Calculated properties

monoclinic BF₇Pb₂ [Cm, No. 8]
functional: r2SCAN with spin-orbit coupling
r2SCAN spin splitting at the valence band maximum: 38 meV
r2SCAN spin splitting at the conduction band minimum: 288 meV
valley splitting energy at the top of the valence band with the r2SCAN meta-GGA: 38 meV

orthorhombic sodium lithium telluride (NaLiTe) [Pnma, No. 62]
functional: r2SCAN with spin-orbit coupling
r2SCAN spin splitting at the valence band maximum: 0.000 meV
valence-band-edge Rashba constant calculated with r²SCAN: 0.00 eV Å
r2SCAN spin splitting at the conduction band minimum: 0.000 meV
α_R (CBM, r2SCAN): 0.00 eV Å
valley splitting energy at the top of the valence band with the r2SCAN meta-GGA: 0.000 meV